Simulation summary

Ti2Pd2SiGe (space group No. 26), (4,4) superlattice by PET-OMat-S (machine-learned potential) => bulk modulus 156 GPa